alpha-Al2O3, Ge substitutional on Al (Ge_{Al}), q = +1, defect density 1×10²⁰ cm⁻³, without phonon-carrier scattering | PBEsol (partly with r2SCAN force constants) + T-matrix and Boltzmann transport (remark: the same calculation in r2SCAN missed its lab check on dopants that give free carriers; the defect's scattering is probably a little low) | average defect scattering rate of 2 THz phonons from the force-constant difference alone 0.015 ns⁻¹ | average defect scattering rate of 3 THz phonons from the force-constant difference alone 0.096 ns⁻¹ | average defect scattering rate of 4 THz phonons from the force-constant difference alone 0.40 ns⁻¹ | average defect scattering rate of 6 THz phonons from the force-constant difference alone 3.6 ns⁻¹ | average defect scattering rate of 8 THz phonons from the force-constant difference alone 14 ns⁻¹ | average defect scattering rate of 12 THz phonons from the force-constant difference alone 47 ns⁻¹
Cl substituting for Ti at the coincidence interface of C54 TiSi2(001) with Ru(0001), one solute per 0.79 nm² of interface, 1:3 commensurate surface cells, twist angle 29.9°, in-plane strains of 2% and 1.4% in Ru, axes chosen so that a < b < c | r²SCAN (remark: not checked against measurements; an idealized interface, with no sites tried inside the Ru; the conductor would break within itself first) | EFS^seg, bulk TiSi2 substitutional site to TiSi2 fracture surface (negative if bound) -6.83 eV
OH-terminated amorphous SiO2 (4.1 OH/nm²), reaction O-H* + SiMe3(OEt) → O-SiMe2(OEt)* + CH4 (first ligand exchange), lateral cell area of 1.45 nm² | r2SCAN+rVV10 (remark: this method missed its lab check on barriers; a higher saddle may lie on the way; one patch of a glass that a learned potential made; the saddle covers only part of the step) | activation barrier relative to the adsorbed state 1.73 eV | ETS relative to separated reactants 0.67 eV | reverse reaction barrier relative to the adsorbed product state 2.49 eV | overall reaction barrier, maximum energy rise from any state to a subsequent state, including product desorption 1.73 eV
free pair of neutral aluminum and tungsten atoms, lowest electronic state found, relative to the separated-atom limit | scalar-relativistic PBE0 (remark: not checked against measurements) | E_int at R = 0.25 Å 9066.8 eV | E_int at R = 0.3 Å 5755.2 eV | E_int at R = 0.35 Å 3844.2 eV | E_int at R = 0.4 Å 2674.5 eV | E_int at R = 0.45 Å 1909.7 eV | E_int at R = 0.5 Å 1383.0 eV
C (space group Fd-3m), Ag at an interstitial site (Ag_{i}) | HSE06 (remark: a lower state may be missing; a further charge may be stable; this method missed its lab check) | most positive stable charge state 1 e | lowest stable charge state -1 e
Si44O66 model of amorphous SiOₓ with x = 1.5, reaction Si-Si + NH3 → Si-NH2 + H-Si of one molecule with one Si-Si bond, averaged over 3 representative bonds | r2SCAN+rVV10 (remark: this method missed its lab check on reaction energies; the glass is a bond-switching model; many such bonds gave no path) | product-state energy with the free molecule plus empty glass as the zero of energy (negative = more stable) 0.42 eV
gaseous PdI2, name: palladium diiodide | r2SCAN-D4//ωB97X-D3(BJ) (remark: not checked against measurements; probably a little low, as the bonds to iodine come out too short) | vertical first electron affinity 2.40 eV | E(neutral) − E(anion) at the anion's equilibrium geometry 3.70 eV
silyl-transfer reaction WO2Cl2 + SiH4 → WO2(SiH3)Cl + HCl in the gas phase | PW6B95-D3(BJ)//ωB97X-D3(BJ) (remark: not checked against measurements) | ΔH‡(298 K) relative to separated reactants on the singlet surface 163.9 kJ/mol
ZrO2 in the tetragonal P42/nmc structure with La replacing 6.25% of the cations, charge-balanced by vacancies on 1.56% of the O sites, epitaxially strained to the (111) plane of the polar phase at -2% biaxial strain, in its own lowest-energy orientation, single Zr30La2O63 SQS | r2SCAN+rVV10 (remark: not checked against measurements) | direction-averaged optical permittivity 5.03
AlN, Si substitutional on N (Si_{N}), net spin moment: 2 μB for charge +1, 1 μB for charge 0 | r²SCAN (remark: such energies were too low in their lab check) | vertical photoluminescence energy for electron capture at charge +1 2.39 eV | vertical absorption energy for exciting an electron from the defect at charge 0 to the conduction band 3.86 eV | vertical emission energy for radiative capture of a hole by the defect in charge state 0 1.04 eV | vertical photoionisation energy for hole release from charge state +1 2.52 eV
[Hf(OH)3(H2O)4]+ (solvent: water), pentagonal dipyramidal, spin singlet | ωB97M-V/SMD//B3LYP-D4 with 12 explicit outer waters | mean IAO-derived total charge carried by the outer-shell waters 0.32 e
Ta2C (space group P-3m1), interstitial Si | optB86b-vdW on r2SCAN geometries (remark: not checked against measurements; it pushes an atom of C off its site) | solution energy of Si relative to bulk Si 3.58 eV
hydroxylated (-111) surface of monoclinic HfO2 with 2.3 terminal OH/nm² and 2.3 bridging OH/nm², band of the bend of OH bonded to two Hf (the lower in wavenumber of 2 such; one mode per cell) at the reacting site before the step OH* + CF3COOH → O2CCF3* + H2O, A_cell = 1.3 nm² | r2SCAN+rVV10 (remark: such values missed their lab check in r2SCAN+rVV10) | harmonic frequency 943 cm^-1 | ω_harm (D in place of H) 686 cm^-1
ordered Hf0.5Zr0.5O2 (space group P21), Cu substitutional on Zr (Cu_{Zr}), chemically ordered alloy | r2SCAN with HSE06 band edges (remark: less sure for a partly filled d or f shell; the carriers may be the host's own; a charge may not be stable; the host's gap may be too narrow; this method missed its lab check) | (3+/2+) CTL above the VBM 0.52 eV | (3+/2+) CTL below the CBM 5.18 eV | (2+/1+) CTL above the VBM 0.65 eV | (2+/1+) CTL below the CBM 5.06 eV
amorphous indium-zinc oxide (1:1 In:Zn), In atom (with a share of the trapped electrons; neighbours O at 2.15, 2.19 and 2.26 Å; nearest metal In at 2.97 Å; 1.96 Å from the defect) at an O vacancy (charge 0; the missing O was bonded to 3 In and 1 Zn; nearest metals In at 2.0 Å, In at 2.4 Å, Zn at 2.6 Å, In at 2.8 Å and Zn at 3.4 Å) | LAK ΔSCF on r2SCAN geometries (remark: not checked against measurements; a learned potential made the glass) | In 3d chemical shift in binding energy, referenced to the average of all In sites in the defect-free film -0.17 eV
amorphous In-Zn oxide (In:Zn = 1:3), Zn atom (bonded to 5 O; to 4 O without the defect; 3.61 Å from the defect) at an O vacancy (charge +2; the missing O was bonded to 1 In and 3 Zn; nearest metals Zn at 2.0 Å, Zn at 2.3 Å, In at 2.6 Å, Zn at 2.7 Å and Zn at 3.3 Å) | HSE06 on r2SCAN geometries (remark: such values missed their lab check; a learned potential made the glass) | zinc-67 quadrupolar coupling C_Q -13.7 MHz